Calculated properties

- intermetallic ZrAgAu4 (F-43m, #216): LDA density of states within about 0.2 eV of the Fermi level 0.560 states/eV per atom
- intermetallic Cu7Al (Fm-3m, #225): PET-OMat-S (machine-learned potential) volume 12.1 Å³/atom
- tetradymite-type Sb2SeTe2 (R-3m): r²SCAN+rVV10 lowest optical phonon at the zone centre (negative if imaginary) 44.63 cm⁻¹
- magnesium mercury zinc selenide (MgHgZnSe3) (P3m1, #156), -1% (11-20) biaxial strain: r2SCAN energy relative to the unstrained cell 1.390 meV/atom, mean in-plane stress, positive in tension -0.854 GPa